* Ta₄GeSi₇ (space group P4mm, tetragonal): PBEsol bulk elastic modulus 189 GPa
* Co2FeZn (space group P4/mmm): PET-OMat-S (machine-learned potential) bulk elastic modulus 159 GPa
* SrMgAg₅ (space group I-4m2, tetragonal): PET-OMAD-S (machine-learned potential) bulk elastic modulus 67 GPa
* TiMoSi₂ (space group Pmm2, orthorhombic): PBEsol bulk elastic modulus 176 GPa